strained cells' stresses (r²SCAN+rVV10) gives orthorhombic La₂YAlTe₆ in Cmc2₁, #36 (temperature: 900, bands: hse06, carriers: holes, doping: 19) a longitudinal elastic modulus (AMSET input) of 65 GPa. strained cells' stresses (r²SCAN+rVV10) gives hexagonal ordered W₀.₅Mo₀.₅Te₂ in P-6m2, #187 (temperature: 900, bands: hse06, carriers: electrons, doping: 19) a longitudinal elastic modulus (AMSET input) of 81 GPa. r²SCAN gives SnWMo2O8 in Cm (temperature: 300, carriers: electrons, doping: 19) a longitudinal elastic modulus (AMSET input) of 360 GPa. strained cells' stresses (r²SCAN+rVV10) gives BiScTe3 in Pnma (temperature: 600, bands: hse06, carriers: holes, doping: 19) a longitudinal elastic modulus (AMSET input) of 51 GPa.